{"compound": "the reaction CH3CCH* → CH3CC* + H* on Ru(0001)", "method": "rev-vdW-DF2", "C-H bond length in the transition state (breaking bond) [Å]": 1.59, "ν‡ (magnitude of the imaginary frequency, fixed slab) [cm^-1]": 908, "q_Bader(ads) at the TS [e]": -0.64, "zero-point energy contribution to the forward activation barrier [eV]": -0.13}
{"compound": "AlCl adsorbate on Co(0001)", "method": "optB88-vdW//rev-vdW-DF2", "remark": "the same calculation in rev-vdW-DF2 missed its lab check on binding energies", "G_ads (harmonic), 10 Pa, 200 °C [eV]": -1.47, "G_ads (harmonic), 10 Pa, 300 °C [eV]": -1.24, "G_ads (harmonic), 10 Pa, 400 °C [eV]": -1.02}
{"compound": "gas-phase dissociative ionization e⁻ + Ti(C5Me5)(OMe) → Ti(OMe)⁺ + C5Me5 + 2 e⁻", "method": "r2SCAN-D4//ωB97X-D3(BJ)", "remark": "not checked against measurements", "thermodynamic threshold energy at 0 K [eV]": 10.22}
{"compound": "ReTaSi", "space_group": "Ima2", "system": "r2SCAN-relaxed structure, c < a < b", "method": "DFT-PBEsol", "⟨v_F⟩ [×10⁵ m/s]": 2.60}
{"compound": "P-doped 3C-SiC (F-43m) with 3.12% of the C sites substituted (1.5×10²¹ cm⁻³)", "system": "regularly spaced neutral dopants, constrained to the pristine r2SCAN cell, no SO coupling", "method": "HSE06 on r2SCAN geometries", "remark": "not checked against measurements", "doping-induced shift of the lowest level of the split conduction band edge [eV]": -0.381, "Bloch spectral weight of the lowest-lying level of the split CB edge [%]": 33, "doping-induced energy shift of the second level from the bottom of the split CB edge manifold [eV]": -0.033, "spectral weight of the second-lowest level of the split conduction band edge [%]": 66}
{"compound": "Mg-doped Pbcn HfO₂ (3.12 cat.% Mg) with compensating O vacancies on 1.56% of O sites", "system": "in-plane lattice fixed to the polar phase's (001) plane at 0% biaxial strain, most stable orientation of this phase, one Hf₃₁MgO₆₃ special quasirandom structure", "method": "r2SCAN+rVV10", "V/N_cation [Å³]": 36.58, "in-plane film stress, averaged over the two in-plane directions (tensile > 0) [GPa]": 4.1}
{"compound": "the gas-phase dissociative electron attachment e⁻ + WO2H(OiPr) → W(O)H(OiPr) + O⁻", "method": "r2SCAN-D4//ωB97X-D3(BJ)", "remark": "not checked against measurements", "thermodynamic threshold energy at 0 K [eV]": 6.15}
{"compound": "gaseous C6H4Cl (SMILES Clc1cc[c]cc1)", "method": "ωB97M-V//ωB97X-D3(BJ)", "remark": "not checked against measurements", "ionization energy (adiabatic) [eV]": 8.36}
{"compound": "the gas-phase silylation Si(OCH3)4 + SiH4 → CH3OSi(OCH3)(SiH3)OCH3 + CH3OH", "method": "ωB97X-D3(BJ)", "Si-Si distance (new bond in the first product) [Å]": 2.33, "Si-Si Mayer bond order (new bond in the first product)": 0.94, "net atomic charge on the first product's reaction-site Si from Hirshfeld population analysis [e]": 0.42, "r_H–O (new bond in product 2) [Å]": 0.96, "MBO of the newly formed H–O bond in product 2": 0.98}
{"compound": "AlCl3 adsorbed on TiN(111), with a full layer of NH in the places of the next N", "system": "coverage 1.08 per nm², intact", "method": "r2SCAN+rVV10", "remark": "an idealized termination; a bond of the surface opens", "shortest bond from adsorbate Al to surface N [Å]": 1.86, "closest H···Cl hydrogen-bonding contact, surface N-H as donor [Å]": 2.30, "largest Al-Cl bond length change upon adsorption [Å]": 0.115}
{"compound": "RhSi", "space_group": "Pnma", "system": "interstitial Si (Siᵢ)", "method": "r2SCAN + transition-state theory with r2SCAN vibrations", "remark": "this method missed its lab check on diffusion in compounds; a lower path may exist", "base-10 logarithm of the a-axis defect diffusivity in cm²/s at 300 °C": -15.0}
{"compound": "Si(nPr)Cl3 adsorbed on β-Si3N4(0001) with 6.0 NH2 and 6.0 NH per nm²", "system": "adsorbed without dissociation, 0.67/nm²", "method": "r2SCAN+rVV10", "remark": "not checked against measurements", "E_ads (negative for stable adsorption) [eV]": -0.55}